DFT results

We ran r2SCAN+rVV10 on BiLaPd (F4̄3m) and found that its net magnetic moment is 0.00 μB/atom.
When Sc(CH3PO3)F·H2O (P212121) is calculated with r2SCAN, the net magnetic moment is 0.00 μB/atom.
When B₆Fe₂₁Mn₂ (Fm3̄m) is calculated with r2SCAN (remark: the magnetic order is undecided), the net magnetic moment is 1.45 μB/atom.
We ran LAK on PSr (P6̄2m) and found that its net magnetic moment is 0.00 μB/atom.
When Ga₄Pu (Imma) is calculated with r2SCAN, the net magnetic moment is 0.00 μB/atom.
When Sc3MgIn4 (I4/mmm) is calculated with r2SCAN (remark: the magnetic order is undecided), the net magnetic moment is 0.12 μB/atom.
When Ti2TaGe2 (P4/mbm) is calculated with r2SCAN, the net magnetic moment is 0.00 μB/atom.
We ran r2SCAN on Li₂MgN₂Zn (R3m) and found that its net magnetic moment is 0.00 μB/atom.